Compound & Space group & Case & Functional & Remark & Energy of substitution [eV] \\
\hline
MgZn7Se2Te6 & Cm, No. 8 & B incorporated on the Zn sublattice (site 6 of 7), 1 of 14 replaced & r2SCAN+SOC & doubtful: it includes the strain energy of another functional's geometry & 3.89 \\